rev-vdW-DF2 run on SiH3SiH2SiH2 adsorbed on Si-terminated TaSi2(10-12) precovered with 15.7 F per nm², 1.53 nm² cell (remark: the surface itself rearranges; the layer rearranges into a lower form than its reference; the layer has a lower arrangement that the search missed; the search may have missed a lower arrangement of the layer; may include a further rebuilding of the surface) finished: shortest adsorbate-surface Si-Si bond length = 2.42 Å, intra-adsorbate Si–H bond length = 1.49 Å, r(Si–Si) within the adsorbate = 2.35 Å
rev-vdW-DF2 run on a bilayer of BiTeI (Te-Bi-I from the bottom) on BiTeI (I-Bi-Te from the bottom) sliding from AcB CbA to AcB AcB stacking, sites lettered from the bottom, anions in capitals (remark: not checked against measurements; sensitive to the choice of valence shells) finished: interlayer binding energy (in AcB AcB stacking) = 18.09 meV/Å², sliding barrier (out of AcB AcB stacking) = 46.34 meV per unit cell, sliding barrier per area (out of AcB AcB stacking) = 2.823 meV/Å², sliding barrier (out of AcB CbA stacking) = 13.78 meV per unit cell, peak interlayer shear stress (out of AcB AcB stacking) = 537 MPa
optB88-vdW//rev-vdW-DF2 run on reaction MoH2Cp2* + H* → MoH2(Cp)* + CpH* on Mo(110) (remark: this method puts whole depositions too far uphill; an adsorbate's ring lies on the surface, and has nearly left its metal) finished: surface reaction energy ΔE, each adsorbate in its own cell = 0.27 eV
TASK run on interstitial O atom in the vicinity of the a-SiO2/a-InGaZnO4 interface, depth of 3.7 Å in amorphous InGaZnO4 from interface 1, 1 O neighbor(s) in charge state +2, 2 Ga and 1 In neighbor(s) in charge state -2 (remark: one site in one model; includes a wider rearrangement of the stack; the defect moves or rebonds away from this site; not converged with the cell's size; its depth differs with its charge; the same calculation in HSE06 missed its lab check) finished: effective correlation energy U (negative for negative-U behavior), charge state +1 = -1.56 eV, effective correlation energy U (negative for negative-U behavior), charge state -1 = -0.29 eV
DFT (LDA) run on SnS-structured monolayer SnTe, in a form that is relaxed from a start with the two planes slid opposite ways, and the metals close together between the chalcogens, on the polar form's lattice (remark: not checked against measurements; it has no polar well) finished: total-energy difference E − E(polar) = 257.55 meV per 4-atom cell
rev-vdW-DF2 run on Zr(CH3)Br3 adsorbed on Al-terminated D023-ZrAl3(110) finished: net atoms-in-molecules (AIM) charge of the adsorbate = -1.39 e, work function change upon adsorption at one adsorbate per 1.47 nm² = 0.01 eV, maximum harmonic vibrational wavenumber of the adsorbate = 3002 1/cm
hybrid DFT (HSE06) run on GaAl3P4 [P-43m], Na on Ga's site, an ordered alloy finished: E_ZPL (electron capture, initial charge -1) = 1.34 eV, Franck–Condon shift for electron capture at charge -1 = 0.33 eV, mean energy of the phonons coupled to electron capture by a center of charge -1 = 38 meV, lower limit of the Huang-Rhys parameter for electron capture at q = -1 = 8.6, classical barrier for electron capture by multiphonon emission at a center of charge -1 = 0.79 eV, emission maximum assuming radiative electron capture by a center of charge -1 = 1.01 eV
DFT (r2SCAN) run on amorphous indium gallium zinc oxide with an atomic ratio of In:Ga:Zn = 2:1:2, Zn atom (bonded to 4 O; 3.11 Å from the defect) at interstitial H (charge -1; as a hydroxyl; nearest metals Zn at 2.4 Å, In at 2.5 Å, Zn at 2.7 Å, In at 2.9 Å and In at 3.0 Å) (remark: such values missed their lab check; a learned potential made the glass; it may ionize in a larger cell; metals trap two of the electrons, and in HSE06 such forms are almost never as stable as charge +1) finished: zinc-67 quadrupolar coupling C_Q = 21.8 MHz, EFG asymmetry parameter η = 0.06
binary-encounter-Bethe (BEB) theory on Hartree-Fock orbitals with an ωB97M-V threshold run on gaseous AlMe2(nPr), name: dimethyl(propyl)aluminium (remark: this method missed its lab check) finished: maximum total electron-impact ionization cross section = 17.4 Å²
rev-vdW-DF2 run on the reaction Al(CH3)2F* → Al(CH3)2* + F* on Al-terminated NiAl(100) (remark: this method missed its lab check) finished: activation energy from the adsorbed reactant = 0.47 eV, apparent activation barrier, referenced to the gas-phase reactant = -1.34 eV
RPBE//rev-vdW-DF2 run on SiHCl3 adsorbed on the PF3-precovered Si-terminated Mo3Si(110) surface (3.7 PF3/nm²), cell cross-section 1.35 nm^2 (remark: the same calculation in rev-vdW-DF2 missed its lab check on clean surfaces; it binds differently on the clean surface) finished: ΔΔE_ads vs. clean surface (positive = weaker binding) = 0.33 eV
DFT (r2SCAN) run on a-Ga-Zn-O (cation ratio Ga:Zn = 2:1), Ga atom (neighbours O at 1.83, 1.88 and 1.90 Å; nearest metal Ga at 2.72 Å; 1.77 Å from the defect) with the most spin in its sphere at an O vacancy holding one H (charge 0; as H on metal; the missing O was bonded to 2 Ga and 2 Zn; nearest metals Ga at 1.8 Å, Ga at 2.0 Å, Zn at 2.1 Å, Zn at 2.7 Å and Zn at 2.8 Å) (remark: not checked against measurements; a learned potential made the glass; this method's Ga and In couplings were 30 to 70% too small in two measured radicals; the isotropic part lacks core polarization; this form is never the stable one in HSE06) finished: Fermi contact term of the ⁶⁹Ga nucleus = 2965 MHz, smallest-magnitude principal value of the ⁶⁹Ga hyperfine tensor = 2890 MHz, intermediate-magnitude principal component of the gallium-69 hyperfine interaction = 2891 MHz, ⁶⁹Ga hyperfine principal value (largest in magnitude) = 3114 MHz
optB86b-vdW on r2SCAN geometries run on Ta2AlC [P6_3/mmc], Si at the C position (remark: not checked against measurements) finished: heat of solution of silicon (references: bulk Si, diamond-phase carbon) = 3.96 eV
r2SCAN on HSE06 geometries run on gallium arsenide, Pt at the Ga position, charge -2, spin 1/2, about Cs symmetry, nucleus: As with 4 Ga at 2.45 to 2.47 Å, 6.1 Å from the atom with the most spin, mean of 2 alike (remark: the isotropic part lacks core polarization; in a test radical the isotropic part was over 25% off the all-electron value) finished: ⁷⁵As isotropic hyperfine coupling constant a_iso = 50.9 MHz, ⁷⁵As anisotropic hyperfine constant b (A∥ = a + 2b) = 8.54 MHz
DD-r2SCAN run on β-silicon nitride, complex formed by a Si antisite on the N site and Hf at the Si position, lowest formation energy configuration for each q (remark: the pair may not be bound; not checked against measurements) finished: relaxation volume at charge -1, Fermi level at the top of the valence band = 14.3 Å³, relaxation volume ΔV_rel of the -1 charge state, Fermi energy at the conduction band edge = 12.1 Å³, linear strain dependence of the formation energy under in-plane biaxial tension on (001), defect charge -1, Fermi level pinned at the valence band edge = -379 meV/%, strain derivative of the defect formation energy for uniaxial stress along [100] (tensile strain positive), charge state -1, EF at the VBM, minimum over defect orientations = -200 meV/%, max ∂E_form/∂ε for [100] uniaxial stress, tension positive, maximum taken over orientations, charge state q = -1, εF = VBM = 28 meV/%
hybrid DFT (HSE06) run on zinc-blende SiGe [F-43m], Sn on Ge's site next to a vacancy of Si, an ordered alloy, charge 0, spin 1, about C3v symmetry, nucleus: Si with 4 Ge at 2.40 Å, 5.99 Å from the atom with the most spin, mean of 6 alike (remark: the ground state is unsure; probably depends on the cell's size; the isotropic part lacks core polarization) finished: smallest-magnitude principal value of the ²⁹Si hyperfine tensor = -0.55 MHz, median-magnitude eigenvalue of A(²⁹Si) = -0.57 MHz, silicon-29 hyperfine interaction along the principal axis of strongest coupling = -2.90 MHz
DFT (r2SCAN) run on amorphous In-Ga-Zn oxide (In:Ga:Zn = 1:1:4), Ga atom (bonded to 4 O; 2.76 Å from the defect) at interstitial H (charge -1; as a hydroxyl; nearest metals Zn at 2.3 Å, Zn at 2.7 Å, Zn at 2.7 Å, Ga at 2.8 Å and In at 2.8 Å) (remark: not checked against measurements; a learned potential made the glass; metals trap two of the electrons, and in HSE06 such forms are almost never as stable as charge +1; includes a lasting rearrangement of the glass; without the cell's charged background, about 0.2 eV higher per unit of positive charge; with the core hole its sign may differ) finished: Ga 1s binding energy shift in the initial-state approximation, relative to the Ga mean in the pristine film = 0.01 eV, ΔEB(Ga 1s, initial state) with respect to the same site in the defect-free cell = -0.16 eV
DFT (r2SCAN) run on RhAl (CsCl prototype), Σ3 (111)[1-10] symmetric tilt grain boundary, Sn on Rh site, one segregated atom for every 0.61 nm² of boundary (remark: not checked against measurements; the fracture surfaces are metastable) finished: Rice-Wang strengthening energy per solute atom (positive = strengthening, negative = embrittling), solute left at its as-cleaved site = -2.58 eV, segregation-induced change in ideal work of fracture per unit area, solute staying at its as-cleaved site = -0.67 J/m^2, E_seg^FS (substitutional in bulk RhAl → as-cleaved surface site, negative = bound) = -5.04 eV
HISS + one-dimensional multiphonon theory with HSE06 coupling run on hexagonal lanthanum oxide [P-3m1], O interstitial, total magnetic moment 0 μB for q = 0 and 1 μB for q = -1, metastable configuration at q = -1 (remark: one charge is never the lowest (negative U); from an extrapolated curve; such values missed their lab check badly, and real capture can be far faster) finished: electron capture cross section by direct multiphonon emission at 300 K for the defect in charge state 0 = 2e-16 cm²
r2SCAN+rVV10 run on (Mg, Si) co-doped layered hexagonal Al0.67Sc0.33N with 2.08% Mg and 2.08% Si on the cation sites, layers held flat, zero external stress, random alloy modelled by one Al30Sc16SiMgN48 SQS (remark: not checked against measurements) finished: a-axis lattice parameter = 3.433 Å, lattice constant c = 4.274 Å
RPBE + transition-state theory with a kT/h prefactor run on O vacancy near the nitrided SiO2/4H-SiC interface (polar faces), 0.6 Å into the amorphous SiO2 from interface 2, the C face, (000-1), of 4H-SiC against nitrided SiO2, total charge 0, reaction: Si-C + H2 → Si-H + H-C (remark: one path at one site in one model; may include a change elsewhere in the stack; not checked against measurements) finished: log10(k_rev/s⁻¹) with zero-point energy correction at 125 °C = -13.6, log10(k_rev/s⁻¹) with zero-point energy correction at 400 °C = -2.5
r2SCAN ΔSCF on r2SCAN+rVV10 geometries run on bare AlN(10-10) surface, C atom (in C3H8N; bonded to 3 H and N) of reacted Hf(NEtMe)4 (split into C9H24HfN3 (on Al and N) and C3H8N (on Al)), adsorbed at an areal density of 0.59/nm² (remark: its lab check passed, but had no case like this; other products may be lower) finished: C 1s binding energy (referenced to the vacuum level of the adsorbate-free surface, calibrated to one measured line) = 290.32 eV
DD-PBE0 run on O vacancy holding two H in amorphous Ga-Zn oxide (Ga:Zn = 1:1) (remark: a learned potential made the glass; not checked against measurements) finished: σ over sites of the lowest single-hop ΔE‡ for 2 M–H → M–H + OH at q = 0 = 0.12 eV
PBEsol on r2SCAN geometries run on tantalum nitride [P-6m2], solute Ir atoms, chemical potentials bounded by the elemental phases or spontaneous vacancy formation, competing compounds not considered (remark: not checked against measurements) finished: Q_int (equilibrium, Ta-rich, from the most stable site) = 9.66 eV, Q_int (equilibrium, N-rich, from the most stable site) = 12.32 eV
HSE06 (relaxed in HSE06) + transition-state theory with r2SCAN prefactors run on O-site F dopant in amorphous InGaZnO (In/Ga/Zn = 10/1/1), average over sites (remark: a learned potential made the glass; not checked against measurements; a lower hop is often missed; one hop doesn't show how mobile it is) finished: log10 of the F hopping rate in s⁻¹ over the lowest barrier, charge state +1, at 100 °C = -9.9, log10 of the F hopping rate in s⁻¹ over the lowest barrier, charge state +1, at 250 °C = -3.2, log10 of the F hopping rate in s⁻¹ over the lowest barrier, charge state +1, at 400 °C = 0.5
optB88-vdW run on P [Cmce], black-phosphorus-type structure, axes a < c < b, in shear on (010) along [101], other stresses relaxed (remark: not checked against measurements) finished: engineering shear strain γm corresponding to the stress maximum = 14 %
LAK on r2SCAN+rVV10 geometries run on 2H-MoS2 (space group P63/mmc) doped with 2.3×10²¹ cm⁻³ tellurium occupying 6.25% of the sulfur sites, bulk layered material, ordered neutral dopants, lattice constants fixed at pristine r2SCAN+rVV10 values, SOC neglected (remark: not checked against measurements) finished: valence-band shift ΔEv relative to the undoped crystal, aligned at the host cores = 0.063 eV, valence-band-edge spectral weight after doping = 95 %, tellurium character of the valence band edge = 1.2 %, CBM shift upon doping, with host-core alignment = -0.046 eV, band-unfolding weight of the CBM state = 95 %, Te-projected weight of the conduction-band edge = 4.2 %
r2SCAN ΔSCF on r2SCAN+rVV10 geometries run on clean Cu(111), Ir atom (bonded to 5 C, and to 4 Cu of the surface) of intact adsorbed (1,3-cyclohexadiene)(methylcyclopentadienyl)iridium, adsorbed at an areal density of 0.67/nm² (remark: its lab check passed, but had no case like this; partly dissociated, with a bond stretched by over 18%; its calibration, in a metal, may not carry over; less sure for a transition metal in a compound) finished: Ir 4f7/2 core-level binding energy (CLBE, Fermi-level reference, aligned to one measured peak) = 60.64 eV
HSE06 ΔSCF on r2SCAN+rVV10 geometries run on bare GaN(10-10) surface, surface Ga atom (bonded to 4 N, and to Al of the adsorbate; 1.2 Å below the adsorbate-free surface's top heavy atom) beside intact adsorbed AlCl3, adsorbed at an areal density of 1.01/nm² (remark: its lab check passed, but had no case like this; its calibration, in a metal, may not carry over; at best metastable, as a reacted form is lower) finished: Ga 2p3/2 binding energy (referenced to the vacuum level of the adsorbate-free surface, calibrated to one measured line) = 1121.74 eV
optB88-vdW//rev-vdW-DF2 run on atomic Cl adsorbate on the Si termination of CoSi2(111) after preadsorption of PF3 to a surface density of 1.8 per nm², cell cross-section 1.12 nm^2 (remark: the same calculation in rev-vdW-DF2 missed its lab check on clean surfaces) finished: chemisorption or physisorption energy (negative if bound) = -3.17 eV, ΔΔE_ads vs. clean surface (positive = weaker binding) = -0.01 eV
DFT (r2SCAN) run on iridium [Fm-3m], O_Ir–S_Ir defect pair, with both O and S off-center,, 108-site supercell, r = 2.73 Å, lattice-site spacing 2.72 Å, no neighbours of the host in common, O with 3 Ir neighbours, S with 3 Ir neighbours finished: d_min(S-Ir) = 2.28 Å, off-centre shift of sulfur relative to its lattice site = 0.67 Å
DFT (r2SCAN) run on monoclinic β polymorph of Ga2O3 (C2/m) with Ga-site Re doping (site fraction 8.33%, dopant density 3.2×10²¹/cm³), periodic neutral impurity centers, 6 O in the first coordination shell, pristine r2SCAN lattice vectors, non-SOC calculation (remark: not checked against measurements; dopant states pin the Fermi level, so the carrier count is an estimate) finished: magnetic moment per impurity atom = 2.13 μB, Re local moment = 1.74 μB, magnetic moment on the neighbours of Re = 0.15 μB